anatase TiO2 in I41/amd, Co_{Ti}, total spin moment of 3 μB in the 0 charge state and 4 μB in the -1 charge state, with a metastable structure in the 0 charge state
functional: HISS
remark: the same atoms are lower as another defect; the carrier changes its orbital on the way; the host also self-traps holes; such barriers missed their lab check, and real ones can be far lower
hole capture barrier from Marcus theory (initial charge state -1): 0.00 eV